| formula | symmetry | system | functional | defect formation energy [eV] |
|---|---|---|---|---|
| HfTi₃VN₅ | Cm, No. 8 | neutral O interstitial (Oᵢ), 30-atom cell, from the pure elements | r²SCAN+D3(BJ) | 1.22 |